Calculated properties

gas-phase dissociative ionization e⁻ + InMe(OiPr) → In(OiPr)⁺ + CH3 + 2 e⁻
functional: PBE0-D3(BJ)//ωB97X-D3(BJ)
remark: not checked against measurements
thermodynamic energy threshold E_thr at 0 K: 8.74 eV

gas-phase dissociative ionization e⁻ + SiMe2(nBu) → SiMe2 + nBu⁺ (rearranged) + 2 e⁻
functional: B2GP-PLYP-D3(BJ)//ωB97X-D3(BJ)
remark: not checked against measurements
thermodynamic energy threshold E_thr at 0 K: 9.61 eV

gas-phase dissociative electron attachment e⁻ + GeMe(OMe)3 → Ge(OMe)3 + CH3⁻
functional: r²SCAN-D4//ωB97X-D3(BJ)
remark: not checked against measurements
thermodynamic energy threshold E_thr at 0 K: 3.23 eV

gas-phase dissociative ionization e⁻ + Al(nPr)Cl → AlCl + nPr⁺ (rearranged) + 2 e⁻
functional: ωB97M-V//ωB97X-D3(BJ)
remark: not checked against measurements
thermodynamic energy threshold E_thr at 0 K: 8.23 eV

gas-phase reaction e + CH₂FO → HCHO + F⁺ + 2e, parent molecule: fluoromethoxy radical
functional: ωB97M-V//ωB97X-D3(BJ)
remark: not checked against measurements
thermodynamic energy threshold E_thr at 0 K: 19.33 eV

neutral loss of OH on electron ionization of gaseous GaF(OH)₂ (products: GaF(OH)⁺ + OH + 2 e⁻)
functional: CCSD(T)//ωB97X-D3(BJ)
remark: not checked against measurements
thermodynamic energy threshold E_thr at 0 K: 12.87 eV

gas-phase ion-pair formation e⁻ + Et2S2 → CH3CH2SS⁻ + C2H5⁺ + e⁻, parent molecule: diethyl disulfide
functional: CCSD(T)//ωB97X-D3(BJ)
remark: not checked against measurements
thermodynamic energy threshold E_thr at 0 K: 8.81 eV

gas-phase electron-impact dissociative ionization CoBr + e⁻ → Br⁺ + Co + 2e⁻
functional: ωB97M-V//ωB97X-D3(BJ)
remark: not checked against measurements; the double hybrid and the other functionals disagree; includes a large, rough spin-orbit shift
thermodynamic energy threshold E_thr at 0 K: 15.28 eV

gas-phase dissociative electron attachment e⁻ + GeCpMe3 → GeCpMe2 + CH3⁻
functional: r²SCAN-D4//ωB97X-D3(BJ)
remark: not checked against measurements
thermodynamic energy threshold E_thr at 0 K: 3.24 eV

fragmentation of an isolated Ru(CO)₂ molecule into Ru(CO)⁻ and CO upon electron attachment
functional: r²SCAN-D4//ωB97X-D3(BJ)
remark: not checked against measurements
thermodynamic energy threshold E_thr at 0 K: 0.86 eV

gas-phase ion-pair formation e⁻ + Rh(hfac)(C2H4) → Rh(hfac)⁻ + C2H4⁺ + e⁻, hfac: hexafluoroacetylacetonato
functional: ωB97M-V//ωB97X-D3(BJ)
remark: not checked against measurements; spin-contaminated
thermodynamic energy threshold E_thr at 0 K: 10.36 eV

gas-phase ion-pair formation e⁻ + InHMeCl → InHMe⁺ + Cl⁻ + e⁻
functional: CCSD(T)//ωB97X-D3(BJ)
remark: not checked against measurements
thermodynamic energy threshold E_thr at 0 K: 6.98 eV